DFT results

pristine Ru(0001), surface Ru atom (bonded to 9 Ru, and to C and Ru of the adsorbate; level with the adsorbate-free surface's top heavy atom) beside reacted Ru(EtCp)2 (split into C14H16Ru (on Ru) and 2 × H (on Ru)), at a coverage of 0.99/nm²
functional: r2SCAN ΔSCF on r2SCAN+rVV10 geometries
remark: its lab check passed, but had no case like this; other products may be lower
core-level Ru 3d5/2 binding energy (from the Fermi level, calibrated to one measured line): 279.66 eV
core-level Ru 3d5/2 binding-energy shift (relative to the substrate's own line): -0.33 eV
initial-state part of the Ru 3d5/2 shift (relative to the substrate's own line): -0.26 eV
final-state (screening) part of the Ru 3d5/2 shift (relative to the substrate's own line): -0.07 eV